Computed values

1. oxygen vacancy with 2 incorporated fluorine atoms near the interface of amorphous ZrO₂ on amorphous Al₂O₃, in the amorphous Al₂O₃, 0.1 Å away from interface 1: DFT (r2SCAN) (remark: one site in one model; a metastable level in HSE06; the glass itself may hold the carrier; includes a wider rearrangement of the stack; its depth differs with its charge; the same calculation in HSE06 missed its lab check) transition level above valence band of amorphous ZrO2 (+1/0) 0.17 eV